Computed values

| formula | space group | case | method | remark | diffusion activation energy at constant vacancy concentration [eV] |
|---|---|---|---|---|---|
| hexagonal tungsten monocarbide | No. 187 | vacancy-assisted Cr migration, on the W sublattice, in a pair with one W vacancy | optB86b-vdW on r2SCAN geometries | the same calculation in r2SCAN missed its lab check | 3.76 |
| hexagonal vanadium(III) nitride | No. 187 | vacancy-assisted Pt migration, on the N sublattice, in a pair with one N vacancy | r2SCAN | this method missed its lab check; may not be converged with the cell's size; an upper bound | 2.56 |
| tetragonal TiTaN2 | No. 141 | vacancy-assisted Sn migration, ordered-alloy cell, substitutional defect at N as a complex with a N monovacancy | RPBE on r2SCAN geometries | the same calculation in r2SCAN missed its lab check | 1.47 |
| ZrN | Fm-3m | Rh migration by the vacancy mechanism, on Zr's site, paired with a vacancy of Zr | r2SCAN | this method missed its lab check | 2.61 |
| tetragonal Ti2CN | No. 141 | vacancy-assisted Bi migration, ordered-alloy cell, substitutional defect at Ti as a complex with a Ti monovacancy | PBEsol on r2SCAN geometries | the same calculation in r2SCAN missed its lab check | 3.94 |
| hexagonal Ta2AlC | No. 194 | vacancy-assisted Be migration, on the Al sublattice, in a pair with one Al vacancy | optB86b-vdW on r2SCAN geometries | the same calculation in r2SCAN missed its lab check | 0.74 |
| Mo3Al | Pm-3n | Bi migration by the vacancy mechanism, on Mo's site, paired with a vacancy of Mo | RPBE on r2SCAN geometries | the same calculation in r2SCAN missed its lab check; an upper bound | 1.91 |
| MoC | P-6m2 | Re migration by the vacancy mechanism, on Mo's site, paired with a vacancy of Mo | PBEsol on r2SCAN geometries | the same calculation in r2SCAN missed its lab check; a structure wasn't relaxed in its final electronic state | 3.42 |